Calculated properties

The band of the O-H stretch of OH bonded to Si (2 modes per cell) at the reacting site before the step O-H* + SiH3(NiPr2) → O-SiH3* + HNiPr2 on amorphous SiO2 with a surface OH density of 4.1 nm⁻² (supercell cross-section 1.5 nm²) was studied in r2SCAN+rVV10 (remark: such values missed their lab check in r2SCAN+rVV10; one small patch, and a learned potential made the glass), where its ω_harm (intensity-weighted mean) equals 3847 cm-1, its anharmonic frequency (Morse estimate) equals 3663 cm-1 and its harmonic wavenumber with deuterium substituted for hydrogen equals 2802 cm-1. Within rev-vdW-DF2, the band of the twist of BH2 bonded to two Ge (one mode per cell) at the reacting site after the step BH3(g) + H* → BH2* + H2(g) (at a surface Ge atom next to Ge) on H-covered Si(001)-2×1 (2.4 nm² cell) (remark: the product may have lower forms) is found to have a harmonic vibrational wavenumber ν̃ of 655 cm-1.